* gaseous CoCp(CO)(thf)⁺, doublet, cation of: carbonyl(cyclopentadienyl)(tetrahydrofuran)cobalt: ωB97X-D3(BJ) Hirshfeld spin density on the CO ligand -0.01, Hirshfeld spin population on the tetrahydrofuran ligand 0.03